Simulation summary

At the r²SCAN+rVV10 level, BaGaIr [No. 129] shows a mass per unit volume of 8.46 g/cm³, a formation energy ΔE_cp relative to the most competing phases of 1 meV/atom, an atomization energy per atom of 4.82 eV/atom and a DOS at E_F of 0.09 per eV per atom.
According to r2SCAN meta-GGA, TmCuGe [P63mc] (remark: 4f moments left out) has a total magnetic moment per atom of 0.00 Bohr magnetons per atom.
According to r²SCAN+U, at the ground state's structure, strontium thioaluminate [No. 4] has a predicted position of the Eu(II) 5d state below the host CB edge of 1.22 eV.
According to HSE06 hybrid DFT, cesium hexabromoselenate(IV) [No. 225] has a calculated band-gap energy of 2.47 eV.
According to HSE06 hybrid DFT, actinium mononitride [No. 186] has a calculated smallest valence-to-conduction band separation at the same k-point of 1.51 eV.
At the r2SCAN meta-GGA level, CsF₆NiRb [No. 216] shows a r2SCAN high-frequency relative permittivity of 2.24.
At the band alignment (HSE06, as a correction to r²SCAN+rVV10) level, the (0001) surface of Ca2CdBr6 [R-3] (against: CdTe) shows an E_CBM − E_CBM(CdTe) for the most stable facet in HSE06 of 0.70 eV, a HSE06 hole injection barrier from CdTe at the lowest-energy surface of 2.33 eV and a lower of the HSE06 electron and hole injection barriers from CdTe of 0.70 eV.
At the DFT (PBE) level, NiAs-type niobium(II) sulfide(101̄1) [No. 194] shows a work function of 3.79 eV.
According to r2SCAN meta-GGA, Cu₂Se₃Si [No. 2] has a total magnetic moment per atom of 0.00 Bohr magnetons per atom.
At the Quantum ESPRESSO (PBE, unrelaxed) level, ZrN (B1) at N richness 0.5 shows a mean electron work function of 2.54 eV and a spread of work function values of 0 meV.
According to HSE06 with charged-cell correction, 10^19.6 cm⁻³ Nb-doped WS₂ from growth at 600 °C and anion share 0 has an acceptor ionisation energy of 0.177 eV.
At the r2SCAN meta-GGA level, AsGaOSr [No. 186] shows a formation enthalpy of -1.80 eV/atom.